crystal	case	theory	remark	result
amorphous Si3N4 with 4.3 NH2 and 4.3 NH per 100 Å² of surface	reaction B2H6 → B2H6* (in which its B-H bond parts), slab cell with a surface area of 1.16 nm²	r2SCAN+rVV10	one patch of a glass that a learned potential made; the slab has a lower form	Bader partial charge on the reacting N atom in the transition-state structure -1.48 e; Bader partial charge on the reacting B atom in the transition-state structure 1.90 e; Bader partial charge on the reacting H atom in the transition-state structure -0.61 e
one carbon atom introduced into the amorphous Ti42Si8N50 structure	averaged over structural models, excluding tunneling	RPBE + harmonic transition-state theory on rescaled r2SCAN geometries and vibrations	not checked against measurements; the glass itself settled at a saddle, which makes this unsure; a site's energy may be too low, if the glass itself settled; for H in metallic glasses such barriers are mostly above the measured ones; a learned potential made the glass; may be off by several orders of magnitude	log₁₀(D/m² s⁻¹) at 25 °C -61.2; log₁₀(D/m² s⁻¹) at 100 °C -50.3; log₁₀(D/m² s⁻¹) at 400 °C -30.7